Calculated properties

compound  system  theory  remark  result
amorphous HfO2 on monolayer WSe2  Se vacancy (charge 0; 1.6 Å into the monolayer WSe2 from the interface; nearest its centre are W at 2.5 Å, W at 2.5 Å and W at 2.6 Å) in a stack  PBEsol on HSE06+D3(BJ) geometries  atoms' shifts narrowly missed their lab check; one small model of the interface  defect-induced ΔEB(W 4f) (initial state, averaged over 2 atoms 2.5 Å from the defect center) 0.03 eV; defect-induced W 4f core-level binding-energy shift without final-state effects, for an individual atom 2.6 Å from the defect centre 0.01 eV; defect-induced ΔEB(Se 3d) (initial state, averaged over 2 atoms 3.1 Å from the defect center) 0.01 eV; defect-induced ΔEB(Se 3d) (initial state, averaged over 2 atoms 3.2 Å from the defect center) 0.00 eV; defect-induced ΔEB(Se 3d) (initial state, averaged over 2 atoms 3.3 Å from the defect center) 0.00 eV; defect-induced Se 3d core-level binding-energy shift without final-state effects, for an individual atom 3.5 Å from the defect centre -0.07 eV
amorphous Al2O3 capacitor with W(110) electrodes and 6.2 excess O atoms per nm²  Cl on O's site (1.8 Å into the amorphous Al2O3 from the electrode's outer plane; nearest its centre are Cl at 0.0 Å, W at 2.4 Å and W at 2.4 Å) in a stack  PBEsol on r²SCAN geometries  atoms' shifts narrowly missed their lab check; one small model of the interface; the stack has a lower, rebuilt form; includes a wider rearrangement of the stack; atoms move off their sites  defect-induced W 4f core-level binding-energy shift without final-state effects, for an individual atom 3.2 Å from the defect centre -0.48 eV; defect-induced Al 2p core-level binding-energy shift without final-state effects, for an individual atom 3.2 Å from the defect centre -0.56 eV; defect-induced Al 2p core-level binding-energy shift without final-state effects, for an individual atom 3.3 Å from the defect centre -0.45 eV; defect-induced W 4f core-level binding-energy shift without final-state effects, for an individual atom 3.4 Å from the defect centre -0.18 eV